Q: What does transition-state theory on rev-vdW-DF2//r2SCAN+rVV10 (no better than guessing on published processes) give for the initial uptake of MoCl5 after the inhibitor iodoethane (100 Pa; a layer with a one-molecule gap in each cell wherever it stays) on bare W(110) versus amorphous Si3N4 with 4.3 NH2 and 4.3 NH per nm² (precursor at 10 Pa) (remark: this method missed its lab check on sticking probabilities; first steps on ideal surfaces, not a film's selectivity; one patch of a glass that a learned potential made; the limits are for a further step that takes 1 s or no time; the slab has a lower form; this approach missed its lab check on selectivity; uptake on Si3N4 may be too high; uptake on W(110) may be too high)?
A: The log10 uptake-rate ratio, W(110) over Si3N4, at 550 °C (lower bound) is 0.4 and the maximum log10 ratio of uptake rates, W(110) over Si3N4, at 550 °C (upper bound) is 1.4.